Calculated properties

With PBE+D3(BJ), we obtain for TaWMo2Se8 [P-6m2] (-1% equibiaxial strain in (11-20)) a strain perpendicular to the (11-20) plane of 0.332 %. Calculations on CaMg2PBi [P3m1] (+2.4% biaxial strain in the (11-20) plane) with DFT (PBEsol) yield a strain perpendicular to the (11-20) plane of -1.615 %. Calculations on Ce2CdHgO6 [R32] (+2.4% biaxial strain in the (11-20) plane) with DFT (PBEsol) yield a strain perpendicular to the (11-20) plane of -2.697 %. With DFT (LDA), we obtain for Ti (titanium) [P6/mmm] (-1.6% equibiaxial strain in (11-20)) a strain perpendicular to the (11-20) plane of 1.398 %.